Computed values

* bare tungsten(110), full inhibitor layer of trichloro(propyl)silane (bound by Si(nPr)Cl3 → SiC3H7* + 3 Cl*), inhibitor coverage 1.3 nm⁻² (molecules), 1.48 nm² cell: r2SCAN+rVV10 (remark: this method missed its lab check on layers' densities and losses) average energy change of the reaction per molecule -5.35 eV, reaction energy for refilling the vacancy left by the most weakly bound molecule -5.39 eV
* bare copper(111), full inhibitor layer of (dimethylamino)dimethyl(octyl)silane (bound by SiMe2(nOct)(NMe2) → SiC12H28N* + ½ H2), inhibitor coverage 1.3 nm⁻² (molecules), 1.48 nm² cell: RPBE//r2SCAN+rVV10 (remark: r2SCAN+rVV10 missed its lab check on layers' densities and losses) average energy change of the reaction per molecule 2.29 eV, reaction energy for refilling the vacancy left by the most weakly bound molecule 2.30 eV
* amorphous Al2O3 with 7.2 OH per nm², full inhibitor layer of trimethoxy(phenyl)silane (bound by SiPh(OMe)3 + H* → SiC8H11O2* + CH4O), 1.11 nm² cell, 2.7 molecules per nm²: optB88-vdW//r2SCAN+rVV10 (remark: r2SCAN+rVV10 missed its lab check on layers' densities and losses; one patch of a glass that a learned potential made; sensitive to the site; the full layer is bonded otherwise than a lone molecule; the slab has a lower form) average energy change of the reaction per molecule -1.02 eV, reaction energy for refilling the vacancy left by the most weakly bound molecule -0.95 eV
* amorphous HfO2 film surface with an areal OH density of 6.7/nm², full inhibitor layer of chlorotrimethylsilane (bound by SiMe3Cl + H* → SiC3H9* + HCl), inhibitor coverage 2.5 nm⁻² (molecules), 1.19 nm² cell: rev-vdW-DF2//r2SCAN+rVV10 (remark: r2SCAN+rVV10 missed its lab check on layers' densities and losses; one patch of a glass that a learned potential made) average energy change of the reaction per molecule -0.15 eV, reaction energy for refilling the vacancy left by the most weakly bound molecule 0.01 eV
* bare molybdenum(110), full inhibitor layer of 1-octanethiol (bound by OctSH → C8H17S* + ½ H2), inhibitor coverage 5.9 nm⁻² (molecules), 1.54 nm² cell: optB88-vdW//r2SCAN+rVV10 (remark: r2SCAN+rVV10 missed its lab check on layers' densities and losses) average energy change of the reaction per molecule -3.09 eV, reaction energy for refilling the vacancy left by the most weakly bound molecule -3.68 eV
* amorphous Si3N4 with 4.3 NH2 and 4.3 NH per nm², full inhibitor layer of ethanethiol (bound by EtSH + NH2* → C2H5S* + NH3), 1.16 nm² cell, 3.4 molecules per nm²: ωB97M-V//r2SCAN+rVV10 (remark: r2SCAN+rVV10 missed its lab check on layers' densities and losses; one patch of a glass that a learned potential made; the slab has a lower form; this layer may not form) average energy change of the reaction per molecule -0.21 eV, reaction energy for refilling the vacancy left by the most weakly bound molecule -0.16 eV